Simulation summary

At the DFT-r2SCAN level, a neutral V_Ga center in tetragonal ordered Zr₂Ga₀.₅Al₀.₅ (No. 124) (calculated in a cell of 24 atoms) shows a density of states within about 0.4 eV of the Fermi level of 1.018 states/eV per atom.

According to DFT (LDA), La2SeS (P4/mmm) has a density of states within about 0.4 eV of the Fermi level of 0.574 states/eV per atom.

At the DFT-r2SCAN level, tetragonal SnTi₂Mg (No. 123) shows a density of states within about 0.4 eV of the Fermi level of 0.920 states/eV per atom.

At the DFT-HSE06 level, Ta4MoRuC2N4 (Cm) shows a density of states within about 0.4 eV of the Fermi level of 0.262 states/eV per atom.

At the HSE12s level, a Cd_Mg center (12-fold site) in monoclinic CuScMg₂ (No. 12) (substituted fraction x = 1/16) shows a density of states within about 0.4 eV of the Fermi level of 0.561 states/eV per atom.

At the DFT-r2SCAN level, a neutral Fᵢ center in hexagonal FeCa₆N₅ (No. 193) (calculated in a cell of 24 atoms) (remark: doubtful: the average over energy may be far from the value at the Fermi level itself, and can even change the other way) shows a density of states within about 0.4 eV of the Fermi level of 0.124 states/eV per atom and a spin polarisation near the Fermi level of 85.83 %.

According to DFT-PBEsol, orthorhombic Ir₂ScAs₂ (No. 69) has a density of states within about 0.4 eV of the Fermi level of 0.569 states/eV per atom.

At the r2SCAN+SOC level, a Se_C center (next to 6 Zr) in monoclinic Zr₂Al₄C₅ (No. 12) (substituted fraction x = 1/15) shows a density of states within about 0.4 eV of the Fermi level of 0.140 states/eV per atom.

At the HSE12 level, tetragonal Zn₄PdPt₂ (No. 139) shows a density of states within about 0.4 eV of the Fermi level of 0.188 states/eV per atom.

At the DFT-HSE06 level, a Cd_Mg center (next to 10 Mg) in monoclinic PdMg₁₁Ca (No. 12) (9.09% Cd doping) shows a density of states within about 0.4 eV of the Fermi level of 0.395 states/eV per atom.

At the DFT-r2SCAN level, rhombohedral IrLa₂Ca (No. 160) shows a density of states within about 0.4 eV of the Fermi level of 0.961 states/eV per atom.

According to DFT-PBEsol, monoclinic InRh₄Ti₃ (No. 12) has a density of states within about 0.4 eV of the Fermi level of 0.822 states/eV per atom.

According to DFT-r2SCAN, VRuAg2 (P4/nmm) has a density of states within about 0.4 eV of the Fermi level of 0.515 states/eV per atom.

At the r2SCAN+SOC level, a Ta_Zr center (next to 2 C and 4 N) in triclinic Zr₃Hf₃CN₃ (No. 1) (substituted fraction x = 1/9) (remark: doubtful: the cells may differ in a second way, such as a distortion that only some of them made, so their differences needn't come from the stated change) shows a density of states within about 0.4 eV of the Fermi level of 0.572 states/eV per atom.

At the DFT (LDA) level, Hf5In (P4/mmm) shows a density of states within about 0.4 eV of the Fermi level of 1.108 states/eV per atom.

According to vdW-DF-cx, tetragonal Zn₃Zr₂Sc (No. 123) has a density of states within about 0.4 eV of the Fermi level of 0.777 states/eV per atom.

According to DFT-r2SCAN, N substituting for C in V3AlC2 (P63/mmc) (1 in 16) has a density of states within about 0.4 eV of the Fermi level of 0.492 states/eV per atom.

According to optB88-vdW, O substituting for N (site 2 of 2) in Ti8Al4CN3 (P-3m1) (11.1% O) has a density of states within about 0.4 eV of the Fermi level of 0.459 states/eV per atom.

At the LDA (VWN) level, rhombohedral Al₃AuZr₂ (No. 166) shows a density of states within about 0.4 eV of the Fermi level of 0.729 states/eV per atom.

At the r2SCAN-L level, a neutral vanadium-on-La antisite in rhombohedral VLaO₃ (No. 167) (calculated in a cell of 30 atoms) (remark: not the ground state) shows a density of states within about 0.4 eV of the Fermi level of 0.472 states/eV per atom, a spin polarisation near the Fermi level of 99.75 %, a net spin moment of the cell of 14 μB and a largest spin moment on one atom of 2.304 μB.

At the HISS level, a P_N center (site 5 of 5) in orthorhombic Zr₂Hf₆CN₇ (No. 47) (substituted fraction x = 1/14) shows a density of states within about 0.4 eV of the Fermi level of 0.226 states/eV per atom.

At the DFT-r2SCAN level, a neutral Oᵢ center in tetragonal W₃VTa₂ (No. 123) (calculated in a cell of 24 atoms) shows a density of states within about 0.4 eV of the Fermi level of 0.580 states/eV per atom.

At the r2SCAN+SOC level, tetragonal Co₂CuTe₄ (No. 141) shows a density of states within about 0.4 eV of the Fermi level of 0.330 states/eV per atom.

At the v2-sregTM level, hexagonal Ga₃AuPd₂Mg₃ (No. 189) (remark: doubtful) shows a density of states within about 0.4 eV of the Fermi level of 0.318 states/eV per atom.